Relaxed structures from a DFT study of Si on P's site at the perfect screw dislocation in GaP (F-43m)

They can include metastable forms and reference structures, such as a clean host or a free molecule. Learned potentials proposed many of the starting structures, and made any amorphous part.

The defect in the dipole's cell (Ga288P287Si, charge -1), relaxed in r2SCAN:
576
Lattice="20.4179 -18.8984 1.9269 19.8643 18.8984 -1.9277 0 0 15.4207" pbc="T T T"
Ga 28.944 9.832 -0.939
P 13.311 8.982 -0.711
P 26.704 9.094 -0.73
Ga 13.307 6.624 -0.642
Ga 15.536 9.786 -0.569
Ga 24.451 13.034 -0.575
P 17.797 5.887 -0.479
P 24.486 5.941 -0.541
Ga 20.021 6.694 -0.465
P 20.009 9.056 -0.507
Ga 22.236 9.862 -0.546
P 15.533 12.146 -0.536
P 22.225 12.226 -0.488
Ga 17.753 12.957 -0.453
Ga 17.825 3.529 -0.338
P 17.732 15.316 -0.312
Ga 19.943 16.137 -0.285
Ga 39.154 0.387 0.022
P 19.873 18.492 -0.03
Ga 5.564 0.46 0.097
Ga 28.849 0.529 0.209
P 24.696 -3.525 0.377
Ga 13.575 -2.843 0.369
P 5.476 2.807 0.37
Ga 34.596 3.464 0.412
Ga 26.918 -2.702 0.468
P 32.388 2.643 0.552
Ga 7.7 3.557 0.609
Ga 11.348 -6.055 0.742
P 11.393 -3.735 0.662
P 7.701 5.928 0.713
P 29.222 -6.676 0.817
Ga 30.075 6.676 0.857
P 30.083 9.047 0.942
Ga 9.933 6.673 1.031
P 9.939 9.038 0.953
P 9.088 -6.702 1.071
Ga 31.441 -5.905 1.16
Ga 27.853 3.676 1.209
P 27.818 6.018 1.185
Ga 12.18 9.783 1.17
Ga 25.593 9.882 1.237
P 31.421 -3.516 1.255
P 12.237 2.679 1.296
P 14.439 5.856 1.329
P 25.59 12.252 1.307
Ga 16.665 6.656 1.425
Ga 23.371 6.723 1.393
P 16.658 9.017 1.375
P 23.361 9.088 1.366
Ga 18.883 9.823 1.422
Ga 14.405 12.933 1.377
P 4.554 -3.498 1.518
Ga 33.664 -2.805 1.527
Ga 6.767 -2.663 1.45
P 10.302 -0.552 1.502
P 25.633 2.809 1.531
Ga 14.453 3.494 1.472
P 21.143 5.918 1.471
P 18.871 12.184 1.47
Ga 21.092 12.994 1.463
P 18.947 2.741 1.625
Ga 21.164 3.555 1.608
P 21.06 15.353 1.615
P 33.523 -0.457 1.827
Ga 12.44 0.354 1.846
Ga 25.595 0.438 1.833
P 23.411 -0.377 1.917
Ga 2.198 0.423 1.925
Ga 19.029 0.388 1.901
Ga 35.767 0.359 1.928
P 16.823 -0.434 1.951
P 6.686 -0.323 2.004
P 19.228 -16.155 2.199
Ga 21.44 -15.336 2.216
P 21.335 -3.546 2.204
Ga 16.886 -2.791 2.191
Ga 23.55 -2.723 2.241
P 14.672 -3.604 2.316
P 35.744 2.706 2.293
Ga 4.362 3.588 2.309
P 21.416 -12.976 2.35
Ga 16.934 -12.251 2.394
Ga 23.638 -12.171 2.424
P 16.932 -9.886 2.445
Ga 19.154 -9.078 2.398
P 19.145 -6.716 2.35
Ga 14.682 -5.964 2.444
Ga 21.367 -5.904 2.355
P 14.712 -13.06 2.485
P 23.636 -9.808 2.453
P 25.864 -6.639 2.512
P 28.125 -3.483 2.528
Ga 10.196 -2.801 2.499
Ga 25.861 -9 2.583
P 8.825 2.886 2.623
Ga 31.204 3.48 2.604
Ga 12.455 -9.109 2.651
P 12.46 -6.751 2.668
Ga 28.104 -5.855 2.688
P 31.217 5.857 2.717
Ga 28.89 0.546 2.822
Ga 8.744 0.565 2.895
Ga 28.949 9.852 2.917
P 11.079 5.871 3.024
P 32.601 -6.76 3.082
Ga 7.964 -5.864 3.058
P 28.952 2.874 3.119
Ga 11.077 3.499 3.122
Ga 26.71 6.751 3.145
P 13.3 9.016 3.147
P 26.707 9.113 3.147
P 7.987 -3.485 3.219
Ga 30.334 -2.789 3.247
Ga 13.308 6.65 3.215
P 24.485 5.95 3.319
P 20.007 9.05 3.347
Ga 15.531 9.798 3.285
Ga 22.233 9.857 3.308
P 15.523 12.16 3.319
Ga 24.449 13.027 3.275
P 34.814 -3.607 3.432
Ga 24.502 3.584 3.433
P 17.789 5.877 3.375
Ga 20.015 6.687 3.388
P 22.224 12.219 3.365
Ga 17.746 12.964 3.404
Ga 3.408 -2.723 3.503
P 15.587 2.701 3.457
Ga 17.811 3.515 3.517
P 17.718 15.325 3.547
Ga 37.026 -2.792 3.556
P 22.283 2.778 3.557
Ga 19.931 16.143 3.575
P 3.266 -0.377 3.833
P 36.966 -0.435 3.794
P 26.829 -0.323 3.753
Ga 15.63 0.355 3.82
Ga 22.342 0.423 3.822
Ga 39.169 0.387 3.845
P 19.848 18.498 3.837
P 13.382 -0.459 3.92
P 20.148 -0.406 3.851
Ga 5.447 0.428 3.918
Ga 32.573 0.352 3.9
P 22.567 -16.121 4.12
P 18.008 -3.582 4.131
Ga 20.22 -2.76 4.104
Ga 18.095 -15.382 4.16
P 24.695 -3.499 4.23
Ga 13.524 -2.81 4.223
P 5.488 2.799 4.226
P 18.068 -13.018 4.3
Ga 20.289 -12.206 4.286
P 20.282 -9.844 4.327
P 22.5 -6.672 4.307
Ga 18.028 -5.941 4.272
Ga 26.907 -2.655 4.296
P 30.435 -0.551 4.25
Ga 34.591 3.49 4.274
P 24.76 -12.952 4.357
Ga 15.81 -9.113 4.389
Ga 22.507 -9.035 4.365
P 15.809 -6.751 4.356
Ga 24.726 -5.86 4.396
P 32.376 2.679 4.438
Ga 13.584 -12.277 4.455
Ga 26.984 -12.164 4.529
P 13.589 -9.915 4.529
P 26.985 -9.807 4.534
P 11.278 -3.509 4.498
Ga 7.69 3.674 4.505
Ga 11.299 -5.905 4.591
P 7.685 6.005 4.582
P 29.23 -6.699 4.675
Ga 30.071 6.66 4.707
Ga 29.221 -9.057 4.755
P 9.942 9.049 4.811
P 30.077 9.032 4.788
P 9.08 -6.675 4.934
Ga 9.938 6.686 4.885
Ga 31.491 -6.049 5.005
P 27.839 5.92 5.029
P 31.534 -3.733 5.084
Ga 27.852 3.54 5.122
Ga 12.18 9.792 5.057
Ga 25.577 9.896 5.096
P 12.223 2.63 5.18
P 14.432 5.838 5.179
Ga 23.361 6.722 5.25
P 16.656 9.014 5.225
P 23.354 9.086 5.224
P 25.572 12.254 5.17
Ga 14.405 12.93 5.247
Ga 6.786 -2.699 5.279
Ga 14.444 3.469 5.334
P 21.136 5.919 5.326
Ga 16.66 6.649 5.279
Ga 18.882 9.822 5.274
P 18.875 12.185 5.319
Ga 21.098 12.998 5.315
P 4.561 -3.512 5.366
Ga 33.716 -2.841 5.379
P 25.616 2.807 5.376
Ga 8.716 0.522 5.513
P 18.943 2.741 5.476
Ga 21.159 3.559 5.459
P 21.07 15.359 5.463
P 33.78 -0.486 5.699
P 16.817 -0.442 5.747
Ga 19.014 0.385 5.726
Ga 25.708 0.461 5.653
P 6.578 -0.372 5.792
P 23.487 -0.363 5.768
Ga 2.191 0.422 5.811
Ga 35.93 0.362 5.784
Ga 12.351 0.317 5.915
Ga 16.876 -2.796 6.031
P 19.233 -16.158 6.051
Ga 21.444 -15.341 6.067
P 14.665 -3.615 6.139
P 21.347 -3.538 6.067
Ga 23.563 -2.711 6.105
P 35.759 2.704 6.134
Ga 4.361 3.587 6.15
P 21.419 -12.981 6.204
P 19.151 -6.71 6.21
Ga 21.374 -5.898 6.214
Ga 16.938 -12.243 6.251
Ga 23.64 -12.172 6.279
P 16.934 -9.88 6.305
P 23.633 -9.813 6.307
Ga 19.157 -9.072 6.256
Ga 14.678 -5.975 6.284
P 14.715 -13.044 6.352
Ga 25.861 -9.019 6.433
P 25.855 -6.658 6.361
P 28.09 -3.511 6.354
P 8.82 2.762 6.412
Ga 12.449 -9.12 6.472
P 12.45 -6.757 6.462
Ga 28.087 -5.872 6.532
Ga 31.181 3.493 6.496
Ga 10.195 -2.895 6.567
P 30.437 -0.572 6.558
P 31.203 5.865 6.58
Ga 28.944 9.831 6.77
Ga 7.943 -5.875 6.927
Ga 30.341 -2.893 6.894
P 10.289 -0.57 6.909
P 11.066 5.865 6.875
P 32.596 -6.75 6.996
P 28.963 2.753 7.032
Ga 11.039 3.498 6.951
Ga 26.705 6.741 6.966
P 13.312 8.981 6.997
P 26.702 9.098 6.981
P 7.947 -3.511 7.106
Ga 13.307 6.623 7.067
Ga 15.536 9.786 7.141
Ga 24.449 13.039 7.138
P 17.794 5.888 7.23
P 24.482 5.943 7.168
Ga 20.017 6.696 7.245
P 20.007 9.058 7.204
Ga 22.233 9.865 7.165
P 15.534 12.146 7.174
P 22.223 12.229 7.223
P 34.809 -3.611 7.319
P 15.608 2.707 7.317
Ga 24.5 3.58 7.306
Ga 17.754 12.957 7.257
Ga 37.019 -2.794 7.426
Ga 3.421 -2.714 7.352
P 22.277 2.777 7.405
Ga 17.818 3.529 7.37
P 17.733 15.316 7.399
Ga 19.943 16.137 7.425
Ga 32.495 0.317 7.545
Ga 22.332 0.421 7.65
P 3.348 -0.365 7.693
P 20.121 -0.402 7.694
P 26.723 -0.369 7.671
P 36.962 -0.441 7.709
Ga 15.789 0.364 7.67
Ga 39.156 0.386 7.731
P 19.873 18.492 7.68
P 13.638 -0.488 7.757
Ga 5.565 0.46 7.807
P 22.564 -16.119 7.979
Ga 18.103 -15.371 8.011
P 17.992 -3.575 7.984
Ga 20.207 -2.756 7.955
Ga 28.867 0.52 7.956
Ga 20.293 -12.205 8.139
Ga 18.019 -5.936 8.127
P 24.705 -3.512 8.09
Ga 13.574 -2.845 8.079
P 5.477 2.807 8.081
Ga 34.587 3.466 8.113
P 18.074 -13.013 8.154
P 24.763 -12.95 8.215
P 20.285 -9.844 8.181
Ga 15.8 -9.107 8.246
Ga 22.509 -9.036 8.22
P 15.796 -6.742 8.213
P 22.501 -6.676 8.164
Ga 26.931 -2.693 8.181
Ga 13.573 -12.26 8.316
Ga 24.728 -5.869 8.251
P 32.369 2.629 8.268
Ga 7.701 3.557 8.319
Ga 26.982 -12.144 8.413
P 13.57 -9.889 8.385
P 26.986 -9.789 8.402
P 11.392 -3.736 8.372
P 7.701 5.927 8.423
P 29.224 -6.675 8.527
Ga 11.347 -6.056 8.452
Ga 29.228 -9.043 8.614
Ga 30.078 6.676 8.576
Ga 9.933 6.671 8.741
P 9.94 9.037 8.663
P 30.08 9.044 8.651
P 9.087 -6.703 8.781
Ga 31.443 -5.902 8.869
Ga 27.837 3.667 8.933
P 27.823 6.001 8.872
Ga 12.181 9.78 8.878
Ga 25.589 9.885 8.947
P 31.422 -3.51 8.965
P 12.236 2.678 9.007
P 14.438 5.856 9.039
P 25.588 12.253 9.017
Ga 16.664 6.656 9.136
Ga 23.366 6.725 9.104
P 16.657 9.017 9.086
P 23.358 9.089 9.075
Ga 18.882 9.824 9.133
Ga 14.406 12.933 9.087
P 4.553 -3.495 9.23
Ga 33.667 -2.806 9.237
Ga 6.767 -2.662 9.161
P 10.301 -0.553 9.213
P 25.626 2.801 9.23
Ga 14.451 3.493 9.183
P 21.139 5.918 9.179
P 18.87 12.185 9.181
Ga 21.091 12.995 9.175
P 18.939 2.74 9.331
Ga 21.153 3.556 9.313
P 21.059 15.354 9.327
P 33.528 -0.458 9.541
Ga 25.594 0.431 9.547
P 23.409 -0.377 9.627
Ga 2.199 0.423 9.635
Ga 12.439 0.353 9.557
Ga 19.026 0.387 9.612
Ga 35.772 0.359 9.636
P 16.82 -0.436 9.661
P 6.686 -0.323 9.715
P 19.231 -16.156 9.906
Ga 21.443 -15.335 9.924
P 21.336 -3.546 9.915
Ga 16.884 -2.793 9.901
P 14.671 -3.607 10.026
Ga 23.552 -2.723 9.955
P 35.741 2.706 9.99
Ga 4.362 3.588 10.019
P 21.417 -12.976 10.06
Ga 16.933 -12.253 10.103
Ga 23.639 -12.17 10.134
Ga 19.153 -9.078 10.108
P 19.146 -6.716 10.06
Ga 21.367 -5.904 10.066
P 14.707 -13.061 10.197
P 16.929 -9.887 10.155
P 23.637 -9.807 10.163
P 25.866 -6.637 10.223
Ga 14.68 -5.967 10.154
P 28.131 -3.481 10.241
Ga 10.196 -2.802 10.21
Ga 25.862 -8.998 10.293
P 8.825 2.886 10.334
Ga 31.214 3.487 10.335
Ga 12.454 -9.114 10.363
P 12.458 -6.756 10.377
Ga 28.107 -5.855 10.399
P 31.219 5.861 10.435
Ga 8.744 0.565 10.606
Ga 28.891 0.572 10.573
Ga 28.949 9.849 10.63
P 11.079 5.871 10.735
P 32.604 -6.765 10.788
Ga 7.963 -5.864 10.769
P 28.959 2.894 10.809
Ga 11.077 3.498 10.833
P 26.708 9.104 10.845
P 7.986 -3.486 10.929
Ga 13.308 6.649 10.926
Ga 26.711 6.74 10.855
P 13.3 9.015 10.858
Ga 30.343 -2.791 10.964
P 24.482 5.948 11.023
Ga 15.531 9.798 10.996
Ga 22.233 9.856 11.02
P 15.522 12.16 11.03
Ga 24.449 13.026 10.986
P 34.815 -3.607 11.143
Ga 24.486 3.584 11.144
P 17.789 5.876 11.086
Ga 20.015 6.687 11.1
P 20.006 9.049 11.058
P 22.223 12.219 11.076
Ga 17.745 12.965 11.115
Ga 3.406 -2.722 11.215
P 15.586 2.701 11.168
Ga 17.81 3.515 11.228
Ga 37.027 -2.791 11.265
P 22.269 2.776 11.255
P 17.717 15.326 11.258
Ga 19.93 16.144 11.286
P 3.265 -0.376 11.545
P 36.966 -0.435 11.505
P 26.831 -0.319 11.463
Ga 15.629 0.355 11.53
Ga 22.34 0.423 11.535
P 19.846 18.499 11.548
P 13.382 -0.46 11.63
P 20.147 -0.407 11.56
Ga 5.446 0.428 11.629
Ga 32.585 0.362 11.616
Ga 39.169 0.388 11.555
P 22.567 -16.121 11.83
P 18.007 -3.582 11.841
Ga 20.219 -2.761 11.815
Ga 18.094 -15.381 11.862
P 24.698 -3.497 11.942
Ga 13.523 -2.81 11.933
P 5.487 2.799 11.937
P 18.067 -13.018 12.009
Ga 20.289 -12.206 11.995
P 20.282 -9.843 12.037
P 22.501 -6.672 12.017
Ga 18.028 -5.941 11.982
Ga 26.913 -2.657 12.012
P 30.448 -0.552 11.97
Ga 34.604 3.493 11.976
P 24.76 -12.952 12.067
Ga 15.81 -9.112 12.1
Ga 22.507 -9.034 12.075
P 15.809 -6.75 12.067
Ga 24.727 -5.859 12.107
P 32.404 2.684 12.149
Ga 13.585 -12.275 12.172
Ga 26.984 -12.165 12.239
P 13.589 -9.914 12.241
P 26.984 -9.808 12.244
P 11.277 -3.51 12.208
Ga 7.69 3.674 12.216
Ga 11.298 -5.907 12.301
P 7.684 6.004 12.292
P 29.231 -6.702 12.385
Ga 30.068 6.657 12.436
Ga 29.221 -9.06 12.465
P 9.941 9.048 12.522
P 30.078 9.032 12.5
P 9.08 -6.677 12.643
Ga 9.937 6.685 12.596
Ga 31.494 -6.06 12.711
P 27.832 5.918 12.73
P 31.543 -3.748 12.789
Ga 27.839 3.534 12.847
Ga 12.179 9.79 12.768
Ga 25.582 9.886 12.803
P 12.224 2.631 12.892
P 14.433 5.839 12.891
P 16.656 9.014 12.936
P 23.356 9.083 12.932
P 25.574 12.247 12.877
Ga 6.786 -2.699 12.989
Ga 14.446 3.469 13.046
P 21.138 5.918 13.035
Ga 16.661 6.649 12.99
Ga 23.365 6.718 12.962
Ga 18.883 9.822 12.985
P 18.874 12.185 13.03
Ga 14.404 12.93 12.958
Ga 21.098 12.997 13.026
P 4.561 -3.512 13.077
Ga 33.717 -2.839 13.09
P 25.588 2.812 13.071
Ga 8.716 0.522 13.224
P 18.944 2.741 13.186
Ga 21.162 3.557 13.17
P 21.07 15.359 13.173
P 33.78 -0.486 13.416
Ga 19.015 0.385 13.436
Ga 25.711 0.47 13.374
P 6.578 -0.372 13.503
P 16.818 -0.441 13.457
P 23.489 -0.365 13.478
Ga 2.189 0.423 13.522
Ga 35.929 0.364 13.496
Ga 12.351 0.317 13.626
Ga 16.877 -2.795 13.741
P 19.229 -16.157 13.757
Ga 21.44 -15.342 13.775
P 14.665 -3.613 13.849
P 21.345 -3.539 13.776
Ga 23.561 -2.712 13.816
P 35.762 2.706 13.844
P 21.417 -12.981 13.913
P 19.15 -6.71 13.92
Ga 21.373 -5.899 13.924
Ga 4.358 3.587 13.86
Ga 16.939 -12.241 13.961
Ga 23.639 -12.174 13.989
P 16.936 -9.877 14.016
P 23.631 -9.814 14.017
Ga 19.158 -9.072 13.966
Ga 14.678 -5.973 13.995
P 14.719 -13.04 14.065
Ga 25.86 -9.022 14.143
P 25.853 -6.662 14.072
P 28.092 -3.517 14.066
P 8.82 2.762 14.123
Ga 12.449 -9.118 14.186
P 12.451 -6.755 14.173
Ga 28.085 -5.875 14.24
Ga 31.17 3.491 14.196
Ga 10.195 -2.895 14.277
P 30.437 -0.603 14.273
P 31.226 5.873 14.293
Ga 7.944 -5.877 14.637
Ga 30.351 -2.912 14.598
P 10.289 -0.57 14.619
P 11.066 5.865 14.585
P 32.595 -6.752 14.706
Si 28.971 2.741 14.736
Ga 11.039 3.499 14.662
Ga 26.714 6.734 14.682
P 7.947 -3.512 14.816
P 34.808 -3.611 15.031
P 15.613 2.708 15.029
Ga 24.505 3.575 15.02
Ga 37.017 -2.792 15.138
Ga 3.421 -2.715 15.063
P 22.279 2.777 15.118
Ga 32.484 0.329 15.255
P 3.347 -0.365 15.403
P 20.123 -0.401 15.404
P 26.716 -0.391 15.388
P 36.96 -0.44 15.422
Ga 15.79 0.365 15.381
Ga 22.335 0.421 15.36
P 13.639 -0.486 15.467
P 22.56 -16.119 15.689
Ga 18.103 -15.372 15.721
P 17.994 -3.573 15.694
Ga 20.208 -2.755 15.665
Ga 20.293 -12.206 15.849
Ga 18.022 -5.933 15.837
P 18.074 -13.013 15.864
P 24.761 -12.95 15.926
P 20.283 -9.846 15.892
Ga 22.506 -9.04 15.931
P 15.8 -6.735 15.923
P 22.496 -6.682 15.874
Ga 13.576 -12.244 16.03
Ga 15.806 -9.098 15.956
Ga 24.721 -5.878 15.961
Ga 26.981 -12.145 16.124
P 13.579 -9.875 16.097
P 26.985 -9.79 16.113
Ga 29.227 -9.044 16.325
